* gaseous ScI2⁺, singlet, cation of: scandium diiodide: ωB97X-D3(BJ) r(Sc-I) (center to ligand) 2.515 Å, ∠I–Sc–I 117 °
* ligand redistribution ScCl3(g) + SiH2I2(g) → ScCl2I(g) + SiH2ClI(g): ωB97X-D3(BJ) Sc-I bond length in the first product (bond formed by the reaction) 2.61 Å, Sc–I Mayer bond order in the first product (new bond) 1.16, q_Sc (Hirshfeld, product 1) 0.62 e, r(Si–Cl) for the bond formed in the second product 2.04 Å, Si-Cl Mayer BO (bond formed, product 2) 1.18, Si Hirshfeld charge (product 2) 0.30 e
* gas-phase protolysis ScCp3 + HI → ScCp2I + CpH: ωB97X-D3(BJ) Sc-I bond length in the first product (bond formed by the reaction) 2.72 Å, Sc–I Mayer bond order in the first product (new bond) 0.99, q_Sc (Hirshfeld, product 1) 0.40 e, r(H–C) for the bond formed in the second product 1.11 Å, H-C Mayer BO (bond formed, product 2) 0.92